DFT results

| crystal | space group | functional | calculated energy gap [eV] |
|---|---|---|---|
| Ba7MnW8O32 | P1 | B3LYP | 5.73 |